Calculated properties

- α-cristobalite SiO2(101) with 4.9 single silanols per nm², band of the O-H stretch of hydrogen-bonded OH bonded to Si (one mode per cell) at the reacting site after the step O-HfI3* + NH3 → O-HfI2(NH2)* + HI (earlier: HfI4 binds at O-H and loses I as HI), 1.6 nm² cell: rev-vdW-DF2 (remark: such values missed their lab check in r2SCAN+rVV10; the product may have lower forms) vibrational frequency in the harmonic approximation 2987 cm^-1